Calculated properties

GGA-PBEsol gives YSc2In3N6 (C2/m) (+1.5% biaxial strain in the (010) plane) (remark: doubtful) a m_e* of 0.21 m_0.
PET-MAD-S 1.6 (machine-learned potential) predicts that galena (PbS) (Fm-3m, cubic) (uniaxially strained by +3.6% along [111]) has a strain energy of 4.860 meV/atom and a uniaxial stress (tension positive) of 1.663 GPa.